Simulation summary

Crystal, Space group, Functional, Result
SrYCuS3, Cmcm, r²SCAN, "m_h* (∥ a) 0.65 m_0; hole effective mass along [001] 1.4 m_0; m*_h,b 2.5 m_0"
monoclinic Zn3Fe3(AsO4)4, "P2_1/c, No. 14", r2SCAN+U, "m*_h,b 28 m_0"
AgV2O6, P-1, r²SCAN, m* of holes at 17° from the c-axis 0.56 m_0; effective mass of holes at 17° to the ac-plane normal 3.8 m_0; m_h at 6° to [100] 8.6 m_0
triclinic C13H18N4S, "P-1, No. 2", r2SCAN+rVV10, m*_h (13° off [1−11]) 11 m_0; hole eff. mass (26° from bc-plane normal) 32 m_0
triclinic C24H16N8O12, "P-1, No. 2", r2SCAN+rVV10, m_h* (∥ a) 41 m_0
tetragonal Hf3Ni4Sb2As2, "I-42m, No. 121", r²SCAN, basal-plane hole effective mass 0.85 m_0; hole effective mass along [001] 0.89 m_0
monoclinic AgCuTiTe3, "C2/m, No. 12", r2SCAN+rVV10, "hole effective mass along [001] 0.35 m_0; m*_h,b 0.37 m_0; m_h* (⊥ bc plane) 0.66 m_0"
monoclinic K2PrErS4, "P2/m, No. 10", r2SCAN+rVV10, "m_h* (∥ a) 0.65 m_0; m*_h,b 0.66 m_0; effective hole mass along the ab-plane normal 3.3 m_0"